DFT (r2SCAN) gives HfTaW4 [Cmmm, No. 65] (on the lattice of TiTaW4) an EPC constant λ of 0.259 and an electronic mean free path at T = 300 K of 15.19 nm.
DFT (r2SCAN) predicts that AgAl3 [C2/c] (on the lattice of CuAl3) has an EPC constant λ of 0.351 and an electronic mean free path at T = 300 K of 15.60 nm.